With DFT (r2SCAN), we obtain for MnGeTeO6 (space group #102) a crystallographic density Dx of 6.01 g cm⁻³, a decomposition energy ΔEd (compound minus competing phases) of 136 meV atom⁻¹, a cohesive energy of 4.44 eV atom⁻¹ and a density of states at the Fermi level of 0.15 per eV per atom.
With r2SCAN+U, we obtain for CoRuO4 (space group #109) a current spin polarization P (maximized over direction) of 0.0 %, a largest altermagnetic band splitting of 0.00 eV, an average altermagnetic spin splitting of 0.000 eV and an E(lowest non-altermagnetic order) − E(lowest altermagnetic order) of -374.8 meV per magnetic atom.
With DFT (r2SCAN), we obtain for SrBeSiO4 (space group #173) a computed VBM–CBM gap of 4.99 eV.
Calculations on CsYbI3 (space group #62) with r2SCAN+rVV10 yield a formation energy of -1.79 eV atom⁻¹.
Calculations on fergusonite LuNbO4 (space group #15) with r2SCANh yield a computed direct gap Eg^dir of 5.13 eV, a crystallographic density Dx of 7.78 g cm⁻³ and a decomposition energy ΔEd (compound minus competing phases) of -107 meV atom⁻¹.
Calculations on ordered Na0.5Li0.5ErTe2 (space group #166) with DFT (r2SCAN) (remark: 4f levels left out) yield a computed VBM–CBM gap of 1.49 eV.
With r2SCAN+rVV10, we obtain for ordered YBr0.5Cl2.5 (space group #6) (metal: Li) an onset voltage of reduction relative to lithium of 0.82 V and a theoretical Li capacity of the first reduction plateau of 25 mAh/g.
Calculations on La2PHBr2 (space group #156) (nonmagnetic calculation) with r2SCAN+rVV10 yield a formation energy of -1.81 eV atom⁻¹.